Calculated properties

tantalum arsenide (No. 109) by SevenNet-l3i5 (machine-learned potential) → c$_{44}$ 72.47 GPa, VRH Poisson's ratio 0.330, aggregate compressional wave velocity V$_{P}$ 4.877 km s⁻¹, v$_{t}$ (polycrystal) 2.455 km s⁻¹, Debye temperature derived from elastic moduli 314.6 K